First-principles data

compound  symmetry  method  result
Al3InN4  Cm  WC  calculated smallest direct gap 2.221 eV
CsMgBr3  R-3m  PBEsol+D3(BJ)  formation energy -2.11 eV/atom